Compound, Symmetry, Theory, ρ [g/cm³], Mean nearest-neighbour distance [Å], Unit cell dimension a [Å], c-axis length [Å], Mean bond length at the Mg site for 6-fold coordination [Å], Mean bond length at the Ca site for 6-fold coordination [Å]
Ca1 Ga1 Mg1 O6 Pt1, R3, r2SCAN, 6.481, 2.000, 5.309, 13.39, 2.132, 2.362